Task: estimate the HSE06 result for the (10-10) surface of Pt₃GeBi₅ in P31m, no. 157 (d_slab = 5.7 Å) (remark: doubtful: it includes the strain energy of another functional's geometry).
Answer: surface energy per unit area 0.66 J m⁻²